DFT results

Q: What does r2SCAN+U give for GeVO4 (No. 109) (remark: without scattering by spins)?
A: The κ_L along a at 300 K (BTE, r2SCAN+U) is 17.19 W/m-K, the b-axis lattice thermal conductivity κ_l at T = 300 K from Boltzmann transport theory at the r²SCAN+U level is 17.19 W/m-K, the r²SCAN+U Boltzmann transport lattice thermal conductivity κ_lat along [001] at 300 K is 22.06 W/m-K, the maximum directional κ_L at 300 K from the r2SCAN+U phonon Boltzmann transport equation is 22.06 W/m-K and the orientation-averaged κ_ph at 300 K with all elements monoisotopic (Boltzmann transport, r2SCAN with a Hubbard U correction) is 19.06 W/m-K.

Q: What does r2SCAN, for the best-conducting or the mean polarisation give for Ti3GaC4 (Pm-3m) (remark: above a zero of ε1 at 1.47 eV that is too damped to count)?
A: The lowest plasmon energy ħω_p (highest-conductivity or averaged polarization) is 11.58 eV.

Task: estimate the r2SCAN result for Pt3S2 (No. 1) (NSP calculation).
Answer: E_form -0.16 eV/atom

Task: estimate the r2SCAN result for Zn2GeS4 (No. 121) (temperature: 300).
Answer: κ_L,c(300 K) from DFT (r2SCAN) + phonon BTE 16.78 W/m-K

Task: estimate the r2SCAN result for the (10-14) surface of PuNi3-type YIr3.
Answer: γ_surf 2.23 J/m2

Task: estimate the Boltzmann equation in r2SCAN result for ilmenite-type LiAsO3 (R-3).
Answer: proportion of κ_L due to wave-like phonon tunnelling at 300 K (Boltzmann equation, r2SCAN) 1.95 %, ratio of κ_L in the most conductive direction to that in the least conductive at 300 K (Boltzmann transport, r²SCAN) 3.94, lowest directional κ_L at 300 K (r2SCAN, phonon BTE) 7.26 W/m-K, mean fractional phonon linewidth at T = 300 K from r²SCAN Boltzmann transport calculations 1.50 % and κ_l,avg at T = 300 K (r²SCAN) 21.5 W/m-K

Task: estimate the r2SCAN result for LaPt4Ge12 (No. 204).
Answer: E_form -0.42 eV/atom

Task: estimate the HSE06+D3 result for Al2BiAs (No. 122).
Answer: magnetic moment per atom 0.00 μB per atom

Task: estimate the Boltzmann equation in r2SCAN+U result for CoAs2O6 (No. 162) (remark: without scattering by spins).
Answer: r2SCAN+U Boltzmann-transport phonon thermal conductivity anisotropy factor (highest/lowest direction) at T = 300 K 1.92, lowest directional κ_L at 300 K (r²SCAN+U) 12.42 W/m-K and orientation-averaged phonon thermal conductivity at T = 300 K from r²SCAN+U Boltzmann transport calculations 20.03 W/m-K

Q: What does r2SCAN give for CoSn-type iron monostannide?
A: The E_form is 0.07 eV/atom.

Task: estimate the r2SCAN result for the (112) surface of SrMg2Au4 (I4/mmm).
Answer: γ_surf 0.86 J/m2

Q: What does r2SCAN give for EuGd3S4 (R-3m)?
A: The largest atom-resolved magnetic moment is 7.04 μB, the magnetization is 0.00 T, the magnitude of the spin polarisation P at the Fermi energy is 0.00 % and the E(lowest non-FM order) − E(FM) is -36 meV per magnetic atom.

Q: What does r2SCAN give for the (111) surface of K2LiGaF6 (No. 225) (remark: may be polar)?
A: The γ_surf is 1.02 J/m2.

Q: What does vdW-DF-cx give for Sc2BiSe (No. 166)?
A: The volume is 22.9 Å³ per atom.

Q: What does r2SCAN+rVV10 give for the (100) surface of In7Te (No. 225)?
A: The γ_surf is 0.47 J/m2.

Task: estimate the r2SCAN+DMFT at 600 K with a fixed double counting, paramagnetic, with an assumed rate for phonons result for Fe4CoGe (P4/mmm) (double counting: fixed, bands: r2scan, kelvin: 600).
Answer: paramagnetic ρ_DMFT(600 K) 124 micro-ohm cm and paramagnetic DMFT Seebeck coefficient at 600 K 5 μV K⁻¹

Q: What does Boltzmann equation in r2SCAN+U, with Pb's mass set to 118.7 give for PbCr2TeO8 (No. 65) (temperature: 300, mass of: Pb, mass: 118.7)?
A: The r2SCAN+U BTE mode-averaged phonon linewidth normalized by frequency at 300 K with mass substitution on one element is 0.90 %, the κ_C/(κ_P + κ_C) at T = 300 K (phonon BTE, r2SCAN+U, mass substitution on one element) is 1.00 %, the four-phonon scattering fraction for heat-carrying phonons at 300 K (BTE, r2SCAN+U, one element's mass changed) is 5.0 % and the mean free path Λ_50 at which the normalised cumulative κ_lat reaches 0.5 (r²SCAN+U BTE, one element's mass modified, T = 300 K) is 65.2 nm.

Task: estimate the the Boltzmann equation for a metal (r2SCAN, scaled by Ziman's formula, with PBEsol's spin-orbit correction) result for Sn4SbTe3 (No. 166) (spin-orbit: if heavy).
Answer: ρ_ph(77 K) from Ziman's formula (r2SCAN, with any SOC correction) 13.61 micro-ohm cm

Q: What does isotropic Eliashberg theory in r2SCAN give for Er2Ir3Sn5 (No. 36)?
A: The T_c (isotropic Migdal–Eliashberg) is 0.2 K.

Task: estimate the HSE06 result for NbSe4 (P-1).
Answer: theoretical lowest direct bandgap 1.15 eV

Task: estimate the r2SCAN result for ScAl2Ge2 (No. 164).
Answer: magnetic moment per atom 0.00 μB per atom

Q: What does r2SCAN+rVV10 give for Pm6HgS4 (No. 63)?
A: The volume is 25.3 Å³ per atom.

Task: estimate the r2SCAN result for Mn2Fe3Ga3 (No. 47).
Answer: rigidity modulus 58 GPa and elastic modulus 148 GPa

Q: What does r2SCAN give for La2InGa2 (No. 65)?
A: The volume is 26.5 Å³ per atom.